Calculated properties

[PET-OMAD-S (machine-learned potential)] InGaAl3As5 (space group Cm), (010) surface, 8.1 Å film: γ_surf = 0.68 J m⁻²